| Crystal | System | Functional | Remark | Shortest edge of the pseudocubic cell [Å] | Middle edge of the pseudocubic cell [Å] | Longest edge of the pseudocubic cell [Å] |
|---|---|---|---|---|---|---|
| t-phase Hf0.5Zr0.5O2 (space group P42/nmc) with 12.5 cation% Sn | stress-free, one quasi-random Hf14Zr14Sn4O64 cell | r2SCAN meta-GGA | not checked against measurements | 5.085 | 5.086 | 5.269 |
| antipolar orthorhombic ZrO2 (space group Pbca) in which yttrium and silicon substitute for 12.5% and 6.25% of the cations, respectively, and 3.12% of the oxygen sites are left empty to compensate | stress-free, one quasi-random Zr26Y4Si2O62 cell | DFT (PBEsol) | not checked against measurements | 5.066 | 5.112 | 5.239 |
| thulium-doped HfO2, monoclinic P21/c polymorph, 12.5% cation-site substitution, 3.12% of O sites vacant as compensation | stress-free, one quasi-random Hf28Tm4O62 cell | DFT-LDA | not checked against measurements | 5.095 | 5.148 | 5.246 |
| Ge-doped monoclinic Hf0.25Zr0.75O2 (P21/c) with 3.12% of cation sites substituted | stress-free, one quasi-random Zr24Hf7GeO64 cell | HSE06 hybrid DFT | not checked against measurements | 5.135 | 5.167 | 5.333 |